Computed values

We ran r2SCAN+D4+SOC on InMg₆Ba₂ (space group P3̄m1) and found that its density of states within about 0.2 eV of the Fermi level is 0.555 states/eV per atom.

We ran PBEsol on InAu (space group P2₁/m) and found that its density of states within about 0.2 eV of the Fermi level is 0.286 states/eV per atom and its mean Fermi velocity is 11.17 10⁵ m/s.

We ran BLYP on Al₃NiLa₃Ge₂ (space group P6̄2m) and found that its density of states within about 0.2 eV of the Fermi level is 0.561 states/eV per atom.

When Fr2PtF5 (space group P4/mmm) is calculated with OFR2, the density of states within about 0.2 eV of the Fermi level is 0.062 states/eV per atom.

When CV₂ (space group P3̄m1) is calculated with r2SCAN+rVV10, the density of states within about 0.2 eV of the Fermi level is 0.416 states/eV per atom and the mean Fermi velocity is 2.401 10⁵ m/s.

We ran PBEsol on Al₂Cu₄Y (space group I4/mmm) ((001) in-plane biaxial strain of -1.2%) and found that its density of states within about 0.2 eV of the Fermi level is 0.375 states/eV per atom, its energy relative to the unstrained cell is 3.983 meV/atom and its mean in-plane stress, positive in tension is -3.646 GPa.

When InRh₆Ir (space group P4/mmm) (ε_[001] = +1.5%, uniaxial) is calculated with r2SCAN+SOC, the density of states within about 0.2 eV of the Fermi level is 0.872 states/eV per atom, the energy relative to the unstrained cell is 2.525 meV/atom and the uniaxial stress, positive in tension is 3.664 GPa.

When AlMoV₂ (space group P4₂/mmc) (ε_[110] = -1%, uniaxial) is calculated with PBEsol, the density of states within about 0.2 eV of the Fermi level is 1.359 states/eV per atom, the energy relative to the unstrained cell is 0.295 meV/atom and the uniaxial stress, positive in tension is -1.226 GPa.

When Al₅PAs₄ (space group R3̄m) (ε_[0001] = +1.2%, uniaxial) is calculated with r2SCAN, the density of states within about 0.2 eV of the Fermi level is 0.311 states/eV per atom, the energy relative to the unstrained cell is 0.826 meV/atom and the uniaxial stress, positive in tension is 1.449 GPa.

We ran AM05 on RhNaBr₆ (space group R3̄) (remark: doubtful: the cells may be in different spin or electronic states, so their differences needn't come from the stated change) and found that its density of states within about 0.2 eV of the Fermi level is 0.955 states/eV per atom.

We ran r2SCAN+SOC on NiAs-type PtSb (space group P6₃/mmc) and found that its density of states within about 0.2 eV of the Fermi level is 0.449 states/eV per atom and its mean Fermi velocity is 7.237 10⁵ m/s.

We ran r2SCAN on Sn₂Y (space group Cmcm) (+2.4% biaxial strain in (001), no Poisson relaxation) and found that its density of states within about 0.2 eV of the Fermi level is 0.450 states/eV per atom, its energy relative to the unstrained cell is 12.17 meV/atom and its mean in-plane stress, positive in tension is 2.927 GPa.